Calculated properties

compound; symmetry; system; method; remark; result
Si:HfO2 (monoclinic P21/c, 12.5% cation substitution, adjacent cation planes ⊥ polar-phase a axis filled in sequence); -; unstrained Hf28Si4O64 supercell; r2SCAN+rVV10; -; "density 9.457 g/cm³; effective polar phonon frequency 346 cm-1"
vapor-phase ligand redistribution WF6 + Al(N(CH3)2)3 → W(N(CH3)2)F5 + Al(N(CH3)2)2F; -; -; ωB97M-V//ωB97X-D3(BJ); not checked against measurements; transition-state enthalpy at 298 K (relative to the separated reactants, singlet path, step 2 of 2) -91.3 kJ/mol
pristine (010) facet of Pnma NiSi (smallest lattice constant b); -; "C atom (in CH3; bonded to 3 H, and to Si of the surface) of reacted AlHMe2 (split into CH4Al (on Ni and Si) and CH3 (on Si)), 0.89 nm⁻² coverage"; PBEsol ΔSCF on r2SCAN+rVV10 geometries; "not checked against measurements; the thin slab distorts; the surface is metastable, as it has a lower form; other products may be lower"; core-level C 1s binding-energy shift (relative to C bonded to 3 H and Al in gaseous AlHMe2, after adding the adsorbate-free surface's work function) -1.45 eV
amorphous multicomponent oxide with In, Ga and Zn cations in a mole ratio of 2:1:1; -; "O atom (of a hydroxyl; neighbours Zn at 1.98 Å (which has 5 O), In at 2.06 Å (5 O); H at 0.985 Å; 0.98 Å from the defect) at interstitial H (charge +1; as a hydroxyl; nearest metals Zn at 2.5 Å, In at 2.5 Å, In at 2.6 Å, Ga at 2.7 Å and In at 3.1 Å)"; r2SCAN with a full core hole; "such values missed their lab check; a learned potential made the glass"; "shift of the onset of the O K-edge absorption (relative to the same atom without the defect) 1.74 eV; shift of the centroid of the O K-edge absorption (relative to the same atom without the defect) 1.01 eV"
silicon carbodiimide nitride; Aea2, No. 41; B_i; DD-RSH-CAM; "a lower state may be missing; this method missed its lab check"; "transition level above valence band (-1/-2) 5.48 eV; transition level below conduction band (-1/-2) 1.99 eV"
wurtzite-structure ZnO with 4.17% of its cation sites occupied by Mg; -; zero pressure, one Zn46Mg2O48 SQS; DFT (LDA); the same calculation in HSE06 missed its lab check; calculated band gap (counting any defect levels) 0.9 eV
Li2La2Ge3; Cmcm, No. 63; r2SCAN cell and atomic positions, with b > c > a; hybrid DFT (HSE06); -; "ballistic conductance per area (across the (001) plane) 0.111 ×10¹⁵ S/m²; ballistic conductance per area (across the (100) plane) 0.109 ×10¹⁵ S/m²; ballistic conductance per area (across the (010) plane) 0.0575 ×10¹⁵ S/m²; ballistic conductance per area (across the (110) plane) 0.108 ×10¹⁵ S/m²; ballistic conductance per area (across the (101) plane) 0.111 ×10¹⁵ S/m²; ballistic conductance per area (across the (011) plane) 0.106 ×10¹⁵ S/m²"
copper; Fm-3m, No. 225; (111) cleavage, bulk interplanar distance at the cut d = 2.06 Å; DFT (r2SCAN); -; "rigid separation energy (at a rigid opening of 1.4 Å) 2.325 J/m²; rigid separation energy (at a rigid opening of 1.9 Å) 2.722 J/m²; rigid separation energy (at a rigid opening of 2.6 Å) 2.996 J/m²; rigid separation energy (at a rigid opening of 3.6 Å) 3.117 J/m²; rigid separation energy (rigidly separated, far apart) 3.150 J/m²"
an isolated pair of neutral Te atoms; -; lowest electronic state found, the interaction energy over the bare nuclei's repulsion; scalar-relativistic r2SCAN; not checked against measurements; "screening function (1.4 Å apart) 0.00224; screening function (1.5 Å apart) 0.00162; screening function (1.6 Å apart) 0.00114; screening function (1.8 Å apart) 0.000495; screening function (2 Å apart) 0.000119; screening function (2.2 Å apart) -8.32e-05"
gas-phase dissociative electron attachment e⁻ + c-C4H3F5 → C4H3F4⁻ (SMILES F[C]1CC(F)C1(F)F) + F; -; parent molecule: 1,1,2,2,3-pentafluorocyclobutane; PBE0-D3(BJ)//ωB97X-D3(BJ); not checked against measurements; thermochemical threshold energy at 0 K 3.61 eV
MgO; Fm-3m; B migration by the interstitial mechanism, path: the lowest for long-range travel, charge +3; DFT-PBEsol; not checked against measurements; "migration barrier 2.48 eV; migration volume (positive if pressure raises the barrier) 5.9 Å³; slope of the migration barrier with tensile biaxial strain in the (001) plane (minimum over orientations) -278 meV/%; slope of the migration barrier with tensile biaxial strain in the (001) plane (maximum over orientations) 20 meV/%; slope of the migration barrier with tensile strain under uniaxial stress along [110] (minimum over orientations) -210 meV/%; slope of the migration barrier with tensile strain under uniaxial stress along [110] (maximum over orientations) 12 meV/%"
gas-phase dissociative electron attachment e⁻ + NEt3 → CH3CH2N(CH2)CH2CH3 + CH3⁻; -; parent molecule: triethylamine; B2GP-PLYP-D3(BJ)//ωB97X-D3(BJ); not checked against measurements; thermochemical threshold energy at 0 K 3.30 eV
gas-phase reaction Si(CH3)2(N(CH3)2)2 + Si(OH)(NH2)3 → Si(CH3)2(N(CH3)2)(OSi(NH2)3) + HN(CH3)2; -; "second reactant: a molecular model of a silanol on nitride; surface modeled: silicon nitride"; PBE0-D3(BJ)//ωB97X-D3(BJ); not checked against measurements; reaction enthalpy at 298 K -66.1 kJ/mol
SiF-NH + H3PO4 reaction (aq, Si–N cleavage, corner site of the Si4(NH)6 cage model of silicon nitride, other corners bearing H); -; associative alternative to the lowest reaction path identified, at 1 M etchant with 3 more explicit waters; PBE0-D3(BJ)/SMD//B3LYP-D4; "this method missed its lab check; ωB97M-V's Si-N barriers are far below those from measured etch rates"; Gibbs energy barrier at 25 °C (largest rise from the reactants or any minimum reached first) 27.3 kJ/mol
amorphous InGaZnO4 with a low mass density of 4.75 g cm⁻³; -; "O atom (bonded to 2 Ga; to 1 In and 2 Ga without the defect; 3.57 Å from the defect) at an O vacancy holding one H (charge -1; as H on metal; the missing O was bonded to 2 In and 1 Ga; nearest metals Ga at 1.9 Å, In at 2.0 Å, In at 2.2 Å, Zn at 3.3 Å and Zn at 3.4 Å)"; DFT (r2SCAN); "such values missed their lab check; a learned potential made the glass; the structure isn't a minimum in HSE06; metals trap two of the electrons, and in HSE06 such forms are almost never as stable as charge +1"; "quadrupole coupling C_Q of ¹⁷O -4.58 MHz; field-gradient asymmetry η 0.72"
La-doped wurtzite Zn0.67Mg0.33O with La on 12.5% of cation sites and charge-compensating vacancies on 6.25% of cation sites; -; zero pressure, one Zn23Mg16La6O48 SQS; hybrid DFT (HSE06); not checked against measurements; longitudinal sound speed along c at open circuit 5.92 km/s
carborundum; P6_3mc, No. 186; one Si atom replacing one C atom at the (3,1)-type single Shockley SF on (0001), 4H, Zhdanov sequence towards the Si face, q = 0; HSE06 on r2SCAN geometries (VASP); not checked against measurements; segregation energy (on the site nearest the fault plane, negative if bound, from the bulk's cubic site) 0.007 eV
Si-terminated (112) slab of tetragonal MoSi2 with Mo substituted at one Si site 0.5 Å below the surface; -; -; BEEF-vdW on rescaled rev-vdW-DF2 geometries; "the same calculation in rev-vdW-DF2 missed its lab check on pure metals; metastable, as a structure with a displaced host atom lies lower"; "substitution energy (Mo taken from solid Mo, Si returned to solid Si) 1.68 eV; segregation energy (from the like site 4.4 Å deep, negative if this site is favored) -0.57 eV"
elementary step N2H4* + F* → NH2NH* + HF* on Mo(111); -; -; harmonic transition-state theory on RPBE//rev-vdW-DF2; -; log10 of the backward rate constant in s⁻¹ (300 °C, per site at unit coverages) 10.1
Nb; Im-3m; free-standing 1.17 nm thick (110) film, 5 atomic layers, 300 K, current along [001]; DFT (r2SCAN); not checked against measurements; "ballistic conductance per width (Fermi level shifted by -0.2 eV) 28.2 G₀/nm; ballistic conductance per width (Fermi level shifted by -0.1 eV) 25.9 G₀/nm; ballistic conductance per width (Fermi level shifted by +0.1 eV) 24.0 G₀/nm; ballistic conductance per width (Fermi level shifted by +0.2 eV) 23.2 G₀/nm"
fragmentation of gaseous CrO2Cl(NH2) into CrO2Cl and NH2⁻ upon electron capture; -; -; PBE0-D3(BJ)//ωB97X-D3(BJ); "not checked against measurements; the double hybrid and the other functionals disagree"; thermochemical threshold energy at 0 K 2.26 eV
antipolar Pbca Hf0.5Zr0.5O2 (100) slab in vacuum (6 cation layers); -; orientation referred to a 10.0 Å × 5.2 Å × 5.1 Å cell, cation planes alternately Hf and Zr, 1 surface O replaced 1:1 with NH per 27 Å² on each face; HSE06 on r2SCAN+rVV10 geometries; "not checked against measurements; sensitive to the arrangement of H; the k-mesh can miss a band edge"; "ionisation energy (mean of both faces) 6.27 eV; electron affinity (mean of both faces) 2.23 eV; calculated band gap (counting any surface states) 4.0 eV"
[Hf(OH)2(H2O)6]²⁺ + H4SiO4 = [Hf(H3SiO4)(OH)(H2O)5]²⁺ + 2 H2O (aqueous); -; ligand, in any protonation state: silicate; DLPNO-CCSD(T)/CBS//B3LYP-D4 plus ωB97M-V/SMD solvation with no outer waters; not checked against measurements, and ωB97M-V/SMD's mean absolute error on binding constants is 8.1 log units; log10 of the equilibrium constant at 25 °C 5.6
bilayer of MoSSe (S-Mo-Se from the bottom) on MoSSe (Se-Mo-S from the bottom) in AbA AcA stacking; -; site order: bottom to top, uppercase = anion; HSE06-D3(BJ) on r2SCAN+rVV10 geometries; "not checked against measurements; sensitive to the layer spacing, which this method didn't relax"; energy relative to AbA BaB stacking 114.15 meV per unit cell